Calculated properties

At the HISS level, the (100) facet of Na₂ZnSiSe₄ in I4̄ (10.0 Å film) shows a computed smallest direct gap of 3.657 eV.
According to LDA, the (001) surface of UPt in Cmcm (7.9 Å film) has a surface energy of 1.86 J/m2.
According to rVV10, a neutral vanadium-on-tantalum antisite (site 1 of 2) in Ta₂WVS₈ in P3m1 (36-atom cell) has a density of states within about 0.4 eV of the Fermi level of 0.407 states/eV per atom, a spin polarisation near the Fermi level of -16.01 %, a net spin moment of the cell of 5.041 μB and a largest spin moment on one atom of 1.108 μB.
At the r²SCAN level, Ti₂MnPt₂PdAl₂ in P4̄m2 shows a density of states within about 0.4 eV of the Fermi level of 0.481 states/eV per atom.
At the GAM level, the (010) facet of HgSn₃SbP in P2₁/m (4.0 Å film) (remark: doubtful: it includes the strain energy of another functional's geometry) shows a surface energy of 0.10 J/m2.
At the HSE level, the (110) facet of Ti₂RuNi₂Al₅ in P4/mmm (8.2 Å film) shows a work function of 4.45 eV.
According to MACE-MPA-0 (machine-learned potential), a neutral zinc-on-platinum antisite (Zn(Pt)) (12-fold site) in Pt₇ZnSi₂ in I4/mmm (30-atom cell, from the pure elements) has a formation energy of -0.53 eV.
At the r²SCAN level, AgSn₅ in Cmmm shows a computed band gap of 0.00 eV.